Simulation summary

MS2 run on iron monoboride (FeB) [#62], -1.5% [100] uniaxial strain finished: net moment = 0.57 μB per atom [lab value: unstrained FeB (FeB type, Pnma): saturation moment per atom 0.56 μB (bulk magnetic measurements)]